## Na3IrF6 (space group P21/c), 193Ir Mössbauer spectrum
r²SCAN results
nuclear quadrupole splitting of Ir: -0.31 mm/s
Ir-site V$_{zz}$: -1.87 ×10²¹ V/m²
EFG asymmetry parameter η at the Ir site: 0.72